Calculated properties

| Compound | Symmetry | Case | Method | Remark | Result |
|---|---|---|---|---|---|
| Ba2IrH5 | I4mm | - | DFT-LDA | doubtful | hole conductivity effective mass (directional harmonic mean) 1.555 mₑ |
| Heusler SnPd$_2$Hf | No. 225 | - | RPA@r²SCAN | - | formation energy from the elements -0.77 eV per atom |
| MgRuPtAl | F-43m | - | DFT (PBEsol) | - | compression modulus 179 GPa |
| ZrHfCo$_4$Si$_4$ | No. 65 | - | DFT (PBEsol) | - | formation energy from the elements -0.86 eV per atom |
| Zn$_3$BeSe$_4$ | No. 215 | - | r2SCAN meta-GGA | - | lattice parameter along the a axis 5.540 Å; theoretical density 5.088 g/cm³; average distance from each atom to its closest neighbor 2.337 Å |
| RbAlPH | P63mc | - | TASK | - | hole conductivity effective mass (directional harmonic mean) 0.566 mₑ |
| BiIrTi | No. 216 | pressurized to 2 GPa | DFT (PBEsol) | - | mean atomic volume 19.9 Å³ per atom |
| Pd2AuZn3 | P4/mmm | - | r2SCAN meta-GGA | - | lattice parameter along the a axis 2.950 Å; c-axis lattice parameter 10.01 Å; theoretical density 11.55 g/cm³; average distance from each atom to its closest neighbor 2.652 Å; smallest first-neighbour distance of gold 2.749 Å; maximum distance from Au to its first-shell neighbors 2.950 Å |
| Zn$_5$S$_3$SeTe | No. 160 | ε$_{biax}$ = +1.5% in the (10-10) plane | r2SCAN meta-GGA | without LO-TO splitting | top zone-centre optical mode 325 1/cm |
| half-Heusler RuNbSb | - | - | HSE06 hybrid DFT | - | calculated smallest direct gap 2.362 eV |
| In5As4Sb | R3m | at 1 GPa | r2SCAN meta-GGA | - | ΔV/V$_0$ -1.764 % |
| ZrLi$_2$Na$_2$O$_4$ | No. 12 | - | DFT-LDA | - | formation energy from the elements -2.67 eV per atom |